Calculated properties

Pb2Br3F (space group C2/m) was studied in r²SCAN+rVV10, where its average volume per atom equals 29.6 Å3/atom.
ScPd5Ga2 (space group I4/mmm) was studied in r2SCAN, where its mean atoms-in-molecules (AIM) basin volume for Sc equals 10.3 Å³, its mean atoms-in-molecules (AIM) basin volume for Pd equals 17.5 Å³ and its mean atoms-in-molecules (AIM) basin volume for Ga equals 11.3 Å³.
Within r2SCAN, La2PtO2 (space group I4/mmm) is found to have an enthalpy of formation of -2.76 eV/atom.
Ca5In4Ga (space group P4/mmm) was studied in r2SCAN, where its enthalpy of formation equals -0.56 eV/atom.
Within r2SCAN, Ti4Ta4Nb3 (space group C2/m) is found to have a number of 3d electrons per titanium atom in filled states of 2.8, a DOS-weighted average of E − EF over occupied Ti 3d states of -1.26 eV, a number of 5d electrons per tantalum atom in filled states of 4.1, a DOS-weighted average of E − EF over occupied Ta 5d states of -1.61 eV, a number of 4d electrons per niobium atom in filled states of 4.5 and a DOS-weighted average of E − EF over occupied Nb 4d states of -1.56 eV.
Within r2SCAN, MgPt2AuO6 (space group Cmmm) is found to have a shortest Au–O bond length of 1.99 angstrom, a shortest Pt–O bond length of 2.04 angstrom and a shortest Mg–O bond length of 2.21 angstrom.
Within r2SCAN, Ba2Au7Bi (space group P-4m2) is found to have a bare plasma frequency ωpl of 3.82 eV, a root-mean-square Fermi velocity of 7.12 ×10⁵ m/s, a bulk resistivity × electron mean free path of 24.8 ×10⁻¹⁶ Ω m², an ωp,min of 2.31 eV, a maximum plasma energy ħω_p of 4.39 eV and a ρλ product along the best axis of 19.1 ×10⁻¹⁶ Ω m².
Y3Ga3Si2 (space group Cmcm) was studied in r2SCAN, where its unscreened Drude ħω_p equals 2.96 eV, its smallest eigenvalue of the unscreened plasma frequency tensor equals 2.86 eV, its ħω of the lowest plasmon equals 14.71 eV, its total solar absorptance of an opaque surface equals 47 %, its T_vis of a 10 nm film equals 23 % and its hyperbolic bandwidth equals 0.00 eV.